PBEsol predicts that AlScGe2O7 in C2 has an incompressibility of 154 GPa. HSE12s+SOC gives AlTaN2O in P4mm (P = 10 GPa) an incompressibility of 129 GPa. r²SCAN predicts that RhInCu2 in Pmm2 has an incompressibility of 145 GPa. HSE06 gives K2PdNiH6 in P-3m1 an incompressibility of 28 GPa. PET-OMat-S (machine-learned potential) gives Ba2OsN2 in I4/mmm an incompressibility of 59 GPa. SevenNet-0 (machine-learned potential) gives Mg3VIr4 in R-3m an incompressibility of 207 GPa. SevenNet-0 (machine-learned potential) gives TaNbN2 in Pm (Pm order with 42% unlike pairs) an incompressibility of 284 GPa. HSE06 gives TiMo in Fd-3m an incompressibility of 193 GPa. PBEsol gives MgTaNi2 in P4/mmm an incompressibility of 116 GPa. r²SCAN+D3(BJ) gives CSe2 (carbon diselenide) in C2/c an incompressibility of 7 GPa. PET-OMat-S (machine-learned potential) gives PtAg2Sn4 in C2/m an incompressibility of 66 GPa. PBEsol predicts that LiAgCrO4 in I-4 (with the lattice vectors of LiAgMoO4) has an incompressibility of 30 GPa. PET-OMat-S (machine-learned potential) predicts that BaAg2 in P6/mmm has an incompressibility of 31 GPa. PET-MAD-S 1.6 (machine-learned potential) gives V2Pt3 in Immm an incompressibility of 232 GPa. PET-MAD-S 1.6 (machine-learned potential) gives LiZn2AlSe4 in I-4 (with the lattice vectors of LiCd2AlSe4) an incompressibility of 30 GPa. MACE-MPA-0 (machine-learned potential) predicts that ZnAsP in P3m1 has an incompressibility of 53 GPa. rev-vdW-DF2 gives AlBNP in C2/m an incompressibility of 117 GPa. PET-OMat-S (machine-learned potential) predicts that ScNbRu in Pmmm has an incompressibility of 145 GPa. PET-OMat-S (machine-learned potential) gives Sc3Rh4Zn in R-3m an incompressibility of 140 GPa. PET-OMAD-S (machine-learned potential) gives Au3InSnBi in R3 an incompressibility of 84 GPa. r²SCAN gives Ta2Au2C in R-3m an incompressibility of 202 GPa. PBEsol predicts that Li4CdN2 in C2/m (remark: doubtful: it relaxed to a cell whose proportions differ from the given one's by over 8%) has an incompressibility of 67 GPa. PBEsol predicts that Sc2OsPd in P4/mmm has an incompressibility of 149 GPa. PET-OMat-S (machine-learned potential) predicts that Ag2ZnBr2I2 in P1 has an incompressibility of 13 GPa.